hybrid DFT (HSE06) predicts that the As(N)–Zn(Ga) center in wurtzite GaN [No. 186] (ground-state configuration in each charge state) (remark: the spin is unsure; it may have changed its form; not checked against measurements) has a formation energy at +2% (001) biaxial strain relative to the unstrained crystal, charge state +1, Fermi level at the valence band maximum of -482 meV.
hybrid DFT (HSE06) predicts that C on O's site next to Sr on Hf's site in monoclinic HfO2 [P21/c] (in its lowest form at each charge) (remark: a charge isn't stable at this strain; not checked against measurements) has a formation energy at +2% (001) biaxial strain relative to the unstrained crystal, charge state -2, Fermi level at the valence band maximum of -663 meV.
hybrid DFT (HSE06) predicts that the W(Hf)–Y(Zr) center in ordered Hf₀.₅Zr₀.₅O₂ [No. 7] (ordered alloy, ground-state structure in each charge state) (remark: it may have changed its form; not checked against measurements) has a formation energy at +2% (001) biaxial strain relative to the unstrained crystal, charge state +1, Fermi level at the valence band maximum of -259 meV.